- orthorhombic Ag2SnS2Se in No. 36: PET-OMat-S (machine-learned potential) wavenumber of the lowest-lying optical phonon at the Brillouin zone centre (negative if imaginary) 28.58 1/cm, directionally averaged lattice thermal conductivity κL at room temperature 0.477 W m⁻¹ K⁻¹, mean κ_lat of the monoisotopic crystal at room temperature 0.478 W m⁻¹ K⁻¹